Calculated properties

We ran r²SCAN on HSE06 geometries on Ni_In in bixbyite indium(III) oxide (charge 0, spin 1/2, on the In site with 6 O at a mean 2.18 Å, about Ci symmetry, nucleus: In with 6 O at 2.12 to 2.24 Å, 3.79 Å from the atom with the most spin, mean of 2 alike) (remark: the isotropic part lacks core polarization) and found that its isotropic ¹¹⁵In hyperfine coupling a is 21.8 MHz and its axial ¹¹⁵In hyperfine coupling b (A∥ = a + 2b) is -0.29 MHz.